Calculated properties

| crystal | space group | case | theory | remark | defect formation enthalpy ΔH$_{f}$ [eV] |
|---|---|---|---|---|---|
| Sr$_{3}$Ca$_{3}$As$_{4}$P$_{2}$ | P$\bar{6}$2m | neutral P vacancy defect, supercell size: 36 atoms, reference: pure elements | BLYP | doubtful: it includes the strain energy of another functional's geometry | 2.08 |
| Mn$_{3}$WO$_{6}$ | R$\bar{3}$ | neutral W vacancy defect (site 2 of 2), supercell size: 40 atoms, reference: pure elements | r2SCAN meta-GGA | not the ground state; doubtful | 4.93 |
| Y4InSe3 | I4/mmm | neutral In vacancy, 32-atom cell, from the pure elements | r2SCAN meta-GGA | - | 2.05 |
| VMo$_{2}$ | Cmcm | neutral Mo on the vanadium site, Mo-rich case, periodic cell with 36 atoms | MACE-MPA-0 (machine-learned potential) | - | -0.10 |
| Ca$_{2}$Pt$_{2}$Ge | Fdd2 | neutral Pt vacancy defect, supercell size: 30 atoms, reference: pure elements | r2SCAN+D3(BJ)-ATM | - | 2.21 |
| Au$_{2}$Ag | I4$_{1}$/amd | neutral Au vacancy defect (next to 4 Ag and 8 Au), Ag-rich case, periodic cell with 24 atoms | r2SCAN meta-GGA | - | 0.50 |
| Sc$_{3}$Pd$_{2}$Al$_{3}$Si | P31m | neutral Sc vacancy defect, supercell size: 54 atoms, reference: pure elements | r2SCAN meta-GGA | - | 2.87 |
| HfFe2Ge | Fm-3m | neutral Hf vacancy, 32-atom cell, from the pure elements | DFT-LDA | doubtful: it includes the strain energy of another functional's geometry | 6.26 |